First-principles data

Within LAK, ordered ThNBr0.75Cl0.25 (I4mm, #107) (remark: doubtful: it includes the strain energy of another functional's geometry) is found to have a ΔE_mix vs. P4/nmm ThNCl and P4/nmm ThNBr of 8.765 meV per atom.